Calculated properties

Compound & Symmetry & Theory & Mean Ga-site bond distance (CN = 4) [Å] \\
\hline
ordered GaP$_{0.75}$As$_{0.25}$ & Cm & DFT-PBEsol & 2.379 \\